Task: estimate the r2SCAN result for an O atom (bonded to 1 In, 1 Ga and 2 Zn at 1.90 to 2.15 Å) in amorphous InGaZnO4 (cooled at 3 K/ps) (defect-free, quenched sample 8) (remark: such values missed their lab check; a learned potential made the glass).
Answer: quadrupole coupling C_Q of ¹⁷O 3.02 MHz and field-gradient asymmetry η 0.47